Computed values

formula; system; theory; Mo–O(ligand carboxyl) bond distance (mean) [Å]; average Mo–O distance to the coordinated water molecules [Å]; number of hydrogen bonds donated to outer-sphere water molecules; number of H-bonds accepted by the solute from the outer waters
aqueous [Mo(C3H2O4)(H2O)4]⁺; "octahedral, quartet, ligand bound by 2 carboxyl O; ligand, in any protonation state: malonate"; B3LYP-D4/C-PCM with 12 explicit outer waters; 2.077; 2.147; 8; 4